Simulation summary

[PBEsol] Ti4MnCr (space group Cmme), 2 + 2 superlattice: magnetic moment per atom = 0.10 μB/atom